Computed values

Crystal	Space group	System	Theory	Remark	Result
Mg15ZnNb32O96	C2, no. 5	-	HSE06	-	calculated band gap with spin-orbit coupling 5.19 eV
LaMgGa3O7	Cmm2, no. 35	-	r2SCAN	-	electronic permittivity by r2SCAN 3.44
Ga16MoSi15O48(021) surface	P312, no. 149	-	r2SCAN	-	surface energy 1.14 J/m²
SrSn	Cmcm, no. 63	-	r2SCAN+rVV10	-	shear modulus 24 GPa; Young's modulus 60 GPa
SmZn2Al2	I4/mmm, no. 139	-	r2SCAN	-	shear modulus 57 GPa; Young's modulus 142 GPa
Sc5Si2Te	I4/mcm	-	r2SCAN+rVV10	-	density 4.14 g/cm³; energy above competing phases 43 meV/atom; cohesive energy 5.01 eV/atom; states at Fermi level 0.73 per eV per atom
Rh2FeSn	I4/mmm	-	r2SCAN, for its lowest face	-	surface energy 1.47 J/m²; work function 4.61 eV
In2SnO5	Pnma, no. 62	Al at an interstitial site	a hydrogen-like model (on r2SCAN's band mass)	a hydrogen-like estimate	defect's donor level, below the conduction-band bottom 0.01 eV; defect's deepest level, from the nearer band edge 0.09 eV
CsCl-type ScCo(110) surface	-	-	r2SCAN	-	work function 4.20 eV
Li5MgPb3(10-12) surface	P6_3/mcm, no. 193	-	r2SCAN	-	surface energy 0.54 J/m²
Nb7B6C3	Cmmm, no. 65	-	r2SCAN	-	energy of formation -0.77 eV per atom
Pt2CuSn4	R-3m, no. 166	-	r2SCAN+rVV10	-	volume 20.6 Å³ per atom